Q: What does LDA give for a bilayer of PtSSe (Se-Pt-S from the bottom) on GaS in AbbA AcB stacking (sites lettered from the bottom, anions in capitals, strained to a common lattice) (remark: not checked against measurements)?
A: The energy difference from the AbbA BaC stacking order is 57.09 meV per unit cell, the interlayer spacing d (between the facing atomic planes) is 3.728 Å and the dipole potential step (upper vacuum relative to lower vacuum) is -744.5 mV.

Task: estimate the r2SCAN+rVV10 result for antiparallel bilayer CdI<sub>2</sub>-type ZnBr<sub>2</sub> on GaSe, AbbA AcB stacking (atomic planes listed from the bottom, A/B/C for anions, layers strained to share one in-plane unit cell) (remark: not checked against measurements).
Answer: energy difference from the AbbA BaC stacking order 58.81 meV per unit cell, interlayer spacing d (between the facing atomic planes) 3.917 Å and dipole potential step (upper vacuum relative to lower vacuum) 25.8 mV

Task: estimate the r2SCAN+rVV10 result for a bilayer of SnSSe (S-Sn-Se from the bottom) on GaSe midway between AbbA BaC and AbbA CbA stacking (atomic planes listed from the bottom, A/B/C for anions, layers strained to share one in-plane unit cell) (remark: not checked against measurements).
Answer: energy difference from the AbbA BaC stacking order 15.32 meV per unit cell, interlayer spacing d (between the facing atomic planes) 3.277 Å and dipole potential step (upper vacuum relative to lower vacuum) 231.6 mV

Task: estimate the r2SCAN+rVV10 result for a bilayer of HfSSe (S-Hf-Se from the bottom) on GaSe midway between AbbA BaC and AbbA CbA stacking (atomic planes listed from the bottom, A/B/C for anions, layers strained to share one in-plane unit cell) (remark: not checked against measurements).
Answer: energy difference from the AbbA BaC stacking order 8.74 meV per unit cell, interlayer spacing d (between the facing atomic planes) 3.295 Å and dipole potential step (upper vacuum relative to lower vacuum) -93.2 mV

Task: estimate the optB86b-vdW result for an antiparallel bilayer of MgBr2 on GaSe in AbbA AcB stacking (sites lettered from the bottom, anions in capitals, strained to a common lattice) (remark: not checked against measurements; sensitive to the choice of valence shells).
Answer: energy difference from the AbbA BaC stacking order 58.11 meV per unit cell and interlayer spacing d (between the facing atomic planes) 3.851 Å